According to r2SCAN, a Ga atom (bonded to 4 O; 3.47 Å from the defect) at an O vacancy holding one H (charge -1; as H on metal; the missing O was bonded to 1 In and 3 Zn; nearest metals In at 1.6 Å, In at 1.8 Å, Zn at 2.0 Å, Zn at 3.6 Å and In at 3.9 Å) in amorphous InGaZnO4 generated with a cooling rate of 270 K/ps (remark: such values missed their lab check; a learned potential made the glass; metals trap two of the electrons, and in HSE06 such forms are almost never as stable as charge +1; includes a lasting rearrangement of the glass) has a ⁷¹Ga NMR quadrupolar coupling parameter C_Q of -10.8 MHz and an electric field gradient asymmetry parameter of 0.74. According to RPBE, the P atom at the [1-210]-axis symmetric tilt grain boundary on the (10-12) plane of hcp Ru (area per solute atom of 0.69 nm²) (remark: only its sign in r2SCAN was checked against measurements) has an effect of solute on work of separation, per solute atom, Rice-Wang (positive = cohesion-enhancing, negative = embrittling), without solute rearrangement to other surface sites of -0.14 eV.